The (100) facet of tetragonal BaZn3Ga [I4mm] (6.7 Å thin film) was studied in DFT (PBEsol), where its γ_surf equals 0.83 J/m^2.
The (101) surface of Cu2PSe4 [I-42m] (14.5 Å film) was studied in HISS (remark: doubtful: it includes the strain energy of another functional's geometry), where its γ_surf equals 0.20 J/m^2.
Within DFT (PBEsol), the (001) facet of monoclinic Au3Ag2In [P2/m] (6.4 Å thin film) is found to have a γ_surf of 0.91 J/m^2.
The (110) facet of tetragonal CrMn2Co [P4/mmm] (8.1 Å thin film) was studied in DFT (LDA) (remark: doubtful: it includes the strain energy of another functional's geometry), where its γ_surf equals 3.10 J/m^2.
The (110) facet of tetragonal CoCu3Al4 [P4/mmm] (6.2 Å thin film) was studied in DFT (r2SCAN), where its γ_surf equals 1.37 J/m^2.
The (110) surface of Ni2CuAl3 [P4/mmm] (8.2 Å film) was studied in HSE03 (remark: doubtful: it includes the strain energy of another functional's geometry), where its γ_surf equals 1.53 J/m^2.
The (010) facet of rhombohedral Cd4HgSe2Te3 [R3m] (9.0 Å thin film) was studied in PET-OMat-S (machine-learned potential), where its γ_surf equals 0.17 J/m^2.
The (100) surface of CaZn2GaAl [I-4m2] (8.1 Å film) was studied in DFT (PBEsol), where its γ_surf equals 1.09 J/m^2.
The (10-10) facet of trigonal KRhSe2 [P-3m1] (6.6 Å thin film) was studied in DFT (r2SCAN), where its γ_surf equals 0.57 J/m^2.
Within vdW-DF-C09, the (100) facet of tetragonal Cs2NiBr5 [I4mm] (7.5 Å thin film) (remark: doubtful: it includes the strain energy of another functional's geometry) is found to have a γ_surf of 0.26 J/m^2.
Within DFT (r2SCAN), the (010) facet of monoclinic CaNi2In2 [C2/m] (9.9 Å thin film) is found to have a γ_surf of 1.10 J/m^2.
Within hybrid DFT (HSE06), the (11-20) surface of Y2Ni2Te [P-6m2] (4.0 Å film) (remark: doubtful: it includes the strain energy of another functional's geometry) is found to have a γ_surf of 1.05 J/m^2.